Computed values

With r2SCAN+rVV10, we obtain for orthorhombic Fr₂ZnSe₂ (Ibam, no. 72) a CBM effective mass of 0.22 m0. With r2SCAN+rVV10, we obtain for cubic RbKHgSe (F4̄3m, no. 216) a CBM effective mass of 0.45 m0. Calculations on orthorhombic NaLiPbCl₄ (Imma, no. 74) with r2SCAN+rVV10 yield a CBM effective mass of 0.91 m0. Calculations on monoclinic Ba₂Al₂S₅ (C2/c, no. 15) with r2SCAN+rVV10 yield a CBM effective mass of 0.79 m0. With r2SCAN, we obtain for NaCm(SeO4)2 (P-1) a CBM effective mass of 0.55 m0. Calculations on orthorhombic Cs₂CdSn (Cmcm, no. 63) with r2SCAN yield a CBM effective mass of 0.56 m0. Calculations on monoclinic K₂(O₂)F₂ (P2₁/c, no. 14) with r2SCAN yield a CBM effective mass of 9.10 m0. With r2SCAN, we obtain for NaCa2LaO4 (P2/m) a CBM effective mass of 0.71 m0.